Calculated properties

Q: What does r²SCAN ΔSCF give for an O atom (neighbours Zn at 1.84 Å (which has 3 O), Zn at 2.01 Å (5 O), In at 2.18 Å (6 O), In at 2.22 Å (6 O); 3.13 Å from the defect) at an O vacancy (charge +2; the missing O was bonded to 1 Ga and 2 Zn; nearest metals Zn at 2.4 Å, Zn at 2.5 Å, Ga at 2.7 Å, In at 2.9 Å and Ga at 3.4 Å) in amorphous In-Ga-Zn oxide (In:Ga:Zn = 5:1:3) (remark: not checked against measurements; a learned potential made the glass; without the cell's charged background, about 0.2 eV higher per unit of positive charge)?
A: The O 1s core-level binding energy shift relative to the O average in the defect-free film is 0.24 eV.

Task: estimate the PBEsol result for the jump of one solute Ni atom into a neighboring Mo vacancy in Mo (Im-3m) (2.73 Å jump with fractional vector 0.5, 0.5, 0.5) (remark: not checked against measurements).
Answer: migration barrier 0.65 eV

Q: What does r²SCAN+rVV10 give for Ruddlesden-Popper Sr2TiO4 with 2 Pb for Sr in 4 formula units (lowest arrangement found, stress-free, space group P-1, the ideal Ruddlesden-Popper cell's axes a ≤ b) (remark: not checked against measurements)?
A: The lattice constant a is 3.879 Å, the b is 3.904 Å, the lattice constant c is 12.635 Å, the V/Z is 95.63 Å3, the average cation–anion–cation bond angle between linked octahedra is 175.5 degrees and the maximum lattice angle deviation from 90° is 1.7 degrees.

Q: What does scalar-relativistic Hartree-Fock give for a free pair of neutral strontium and iridium atoms (lowest electronic state found, head-on collision, by centre-of-mass energy) (remark: not checked against measurements; lacks spin-orbit coupling, which matters here)?
A: The minimum interatomic separation R_min in a collision at 3 eV is 2.014 Å, the minimum interatomic separation R_min in a collision at 10 eV is 1.681 Å, the minimum interatomic separation R_min in a collision at 30 eV is 1.443 Å and the minimum interatomic separation R_min in a collision at 100 eV is 1.182 Å.

Q: What does r²SCAN + Landauer transport give for Cu at the Σ11 (113)[1-10] STGB in fcc Ir (substituting for Ir, 2.72 solute atoms per nm²) (remark: this method missed its lab check on pure metals' clean boundaries; may not be converged)?
A: The increase in resistance-area product over the clean boundary is 0.143 fΩ m², the area-normalized resistance is 0.428 fΩ m², the mean electron reflection probability is 46.6 % and the Landauer conductance per unit cross-sectional area is 1.089 ×10¹⁵ S/m².

Task: estimate the PBEsol ΔSCF on r²SCAN geometries result for an O atom (bonded to 1 W at 1.97 Å and 2 Hf at 2.02 to 2.07 Å; 2.0 Å into the monoclinic HfO2(010) from the electrode's outer plane) in a stack of monoclinic HfO2(010) between W(110) electrodes (remark: atoms' shifts narrowly missed their lab check; one small model of the interface; the shift's zero is unsure by a few tenths of an eV).
Answer: ΔBE(O 1s) vs. the mean in monoclinic HfO2(010) at 3–5.5 Å from the metal -0.34 eV, initial-state part of ΔEB(O 1s) w.r.t. the mean EB of sites 3–5.5 Å from the metal in monoclinic HfO2(010) 0.02 eV and final-state relaxation contribution to the O 1s XPS chemical shift from the average peak position 3 to 5.5 Å away from the metal in monoclinic HfO2(010) -0.36 eV

Q: What does HSE06 give for substitutional Cu on the Ga site in alpha-GaN (net spin 3 μB at charge +1 and 2 μB at charge 0) (remark: such energies were too low in their lab check)?
A: The vertical emission energy for recombination of a conduction band electron with the defect in charge state +1 is 2.55 eV and the Franck-Condon photoionization energy for hole release from charge +1 is 0.66 eV.

Task: estimate the HSE06 result for substitutional Mg on the Ga site in beta-Ga2O3 (charge +1, spin 1, on the Ga site with 6 O at a mean 2.00 Å, about C1 symmetry, nucleus: O with 3 Ga at 1.90 to 2.05 Å, 4.64 Å from the atom with the most spin).
Answer: ¹⁷O Fermi contact term -35.3 MHz, anisotropic part b of the ¹⁷O hyperfine interaction (A∥ = a_iso + 2b) -32.1 MHz, ¹⁷O quadrupolar coupling constant CQ -2.63 MHz, nuclear quadrupole coupling asymmetry η 0.20, net spin within the atom's Voronoi cell 0.391 electrons and atomic s spin population ρs (PAW sphere) 0.011 electrons

Task: estimate the PBEsol result for ZnO (wurtzite), Mg content 16.7% of cation sites (stress-free, one quasi-random Zn40Mg8O48 cell, single domain) (remark: not checked against measurements).
Answer: elastic modulus C11 200 GPa, elastic modulus C12 120 GPa, elastic modulus C13 106 GPa, elastic modulus C33 204 GPa and elastic modulus C44 38 GPa

Task: estimate the HISS result for an Al DB with three N back bonds near the Si3N4/Al0.25Ga0.75N interfaces on the polar faces (0.7 Å into the Al0.25Ga0.75N from interface 1, the metal face, (0001), of Al0.25Ga0.75N against Si3N4, total charge 0, reaction: among the atoms of Al-H + HF, a step that breaks Al-H and N-H and forms H-H) (remark: one path at one site in one model; not checked against measurements).
Answer: reaction energy ΔEr (EFS − EIS) -0.20 eV

Task: estimate the transition-state theory on HSE06-D3(BJ)//r²SCAN+rVV10 result for the etch step H2O2(g) → H2O (near the surface, with no covalent bond to it) + O (on the site's own Si and its neighbour Si), with the surface's Si-Si (the named bond) parted (the first reaction of H2O2 near the Si-Si chain bond of (*Si)(*SiH)SiF2; once the site has reacted with 1 HF) on H-Si(110) surface with each top Si atom singly terminated (1.25 nm² cell) (remark: r2SCAN+rVV10 missed its lab check on barriers; another bond may react more easily).
Answer: log10 of the reaction rate per free site in s⁻¹ from the gas phase at 1 Torr and 25 °C -4.7, log10 of the reaction rate per free site in s⁻¹ from the gas phase at 1 Torr and 250 °C -2.0, log10 of the reaction rate per free site in s⁻¹ from the gas phase at 1 Torr and 600 °C -0.3, log10 of the rate constant in s⁻¹ for reaction from the adsorbed state at 25 °C 1.5, log10 of the rate constant in s⁻¹ for reaction from the adsorbed state at 250 °C 5.8 and log10 of the rate constant in s⁻¹ for reaction from the adsorbed state at 600 °C 8.1

Q: What does LC-ωPBE-D3(BJ)/SMD//B3LYP-D4 with no outer waters and a literature proton hydration energy give for [Ru(HSO4)(H2O)5]²⁺(aq) ⇌ [Ru(SO4)(H2O)5]⁺(aq) + H⁺(aq) (ligand, in any protonation state: sulfate) (remark: the same calculation in ωB97M-V/SMD missed its lab check; the method's mean absolute error on like measurements is 4.1 log units)?
A: The acid ionization constant (pK_a) at 25 °C is -9.2.

Q: What does r2SCAN give for an O atom (neighbours Zn at 2.03 Å (which has 4 O), Zn at 2.08 Å (4 O), In at 2.25 Å (5 O), In at 2.26 Å (6 O); 2.56 Å from the defect) at interstitial H (charge 0; as H on metal; nearest metals Zn at 1.7 Å, Zn at 2.0 Å, Zn at 2.5 Å, In at 2.6 Å and Zn at 3.0 Å) in amorphous indium gallium zinc oxide with an atomic ratio of In:Ga:Zn = 5:1:6 (remark: a learned potential made the glass; the structure isn't a minimum in HSE06; this form is never the stable one in HSE06)?
A: The ¹⁷O Fermi contact term is -23.0 MHz, the ¹⁷O HFC tensor principal value of least magnitude is -9.9 MHz, the principal ¹⁷O hyperfine coupling constant of intermediate magnitude is -10.2 MHz and the ¹⁷O HFC tensor principal value of greatest magnitude is -48.8 MHz.

Q: What does PBE0-D3(BJ)//ωB97X-D3(BJ) give for the gas-phase protolysis WOF4 + CH3OH → WO(CH3O)F3 + HF (remark: the same calculation in ωB97M-V missed its lab check on activation energies; the saddle lies below the separated products)?
A: The enthalpy of activation at 298 K (singlet pathway, from separated reactants) is -3.9 kJ mol⁻¹.

Q: What does ωB97X-D3(BJ) give for the reactant complex (RC) of the protolysis WOF4(g) + N2H4(g) → WO(NH2NH)F3(g) + HF(g) (singlet)?
A: The hydrogen–fluorine distance for the bond that the reaction forms is 2.42 Å and the Mayer bond order of the H–F bond formed in the reaction is 0.00.

Task: estimate the TASK on r²SCAN+rVV10 geometries result for a shorted FeCAP made of (001)-oriented Pca21 Hf0.5Zr0.5O2 and Mo(110) electrodes (8 cation planes thick, ordered alloy, bcc Mo strained to fit the film, abrupt single-domain model, polarization counted from cubic fluorite, with 1/2 F added for each outermost cation at its top interface, at the bottom electrode) (remark: the same calculation in r2SCAN+rVV10 missed its lab check; includes any change in the interface's bonding).
Answer: ΔφBn on switching P from pointing toward the electrode to pointing away from it 0.16 eV